First-principles data

- Cs2Na (space group P-3m1): r2SCAN+rVV10 D_calc 1.77 g cm⁻³, atomisation energy per atom 0.83 eV atom⁻¹, N(EF) 0.643 per eV per atom
- AsSeCl (space group P21/c): r2SCAN+rVV10 D_calc 3.82 g cm⁻³, energy above the convex hull of competing phases 32 meV/atom, atomisation energy per atom 2.80 eV atom⁻¹
- RuMgSi (space group Pnma, no. 62): r²SCAN D_calc 5.56 g cm⁻³, energy above the convex hull of competing phases -67 meV/atom, atomisation energy per atom 4.74 eV atom⁻¹, N(EF) 0.36 per eV per atom
- Sn4Au4Th3 (space group I-42m, no. 121): r²SCAN D_calc 10.32 g cm⁻³, energy above the convex hull of competing phases 135 meV/atom, atomisation energy per atom 4.63 eV atom⁻¹
- MoCdSrBaO6 (space group P21, no. 4): r2SCAN+rVV10 D_calc 6.30 g cm⁻³, energy above the convex hull of competing phases 11 meV/atom, atomisation energy per atom 5.41 eV atom⁻¹
- In4Na3CsTe8 (space group Cc, no. 9): r2SCAN+rVV10 D_calc 4.63 g cm⁻³, energy above the convex hull of competing phases 38 meV/atom, atomisation energy per atom 2.91 eV atom⁻¹
- Pd15La4Na (space group P4/mmm, no. 123): r²SCAN D_calc 10.03 g cm⁻³, energy above the convex hull of competing phases 40 meV/atom, atomisation energy per atom 4.57 eV atom⁻¹, N(EF) 0.41 per eV per atom
- Al8NiAg7Te15I (space group P1, no. 1): r²SCAN D_calc 5.27 g cm⁻³, energy above the convex hull of competing phases 75 meV/atom, atomisation energy per atom 3.15 eV atom⁻¹
- Ta2CTe2 (space group P-3m1): rev-vdW-DF2 D_calc 10.66 g cm⁻³, energy above the convex hull of competing phases -9 meV/atom, N(EF) 0.17 per eV per atom
- CsBa6Zr7O21 (space group R-3): r²SCAN D_calc 6.12 g cm⁻³, energy above the convex hull of competing phases 29 meV/atom, atomisation energy per atom 6.64 eV atom⁻¹, N(EF) 0.33 per eV per atom
- BiSrSbO6 (space group P312, no. 149): r²SCAN D_calc 6.22 g cm⁻³, energy above the convex hull of competing phases 15 meV/atom, atomisation energy per atom 4.41 eV atom⁻¹
- MnMg2GeO6 (space group R3, no. 146): r2SCAN+U D_calc 4.78 g cm⁻³, energy above the convex hull of competing phases 72 meV/atom